According to r²SCAN, the V_Ir–N complex in iridium oxide [P4_2/mnm, #136] (remark: not checked against measurements) has a log₁₀ c_v for 50% N trapping at 100 °C (c_v in vacancies per host atom) of -37.4, a log₁₀ c_v for 50% N trapping at 400 °C (c_v in vacancies per host atom) of -20.8 and a log₁₀ c_v for 50% N trapping at 800 °C (c_v in vacancies per host atom) of -13.1.